Computed values

According to HSE06 hybrid DFT, Y3HgInCl12 [C2/m] has a theoretical smallest direct gap of 1.03 eV.

At the HSE06 hybrid DFT level, BiHg2F5 [Pmc21] shows a theoretical smallest direct gap of 3.65 eV.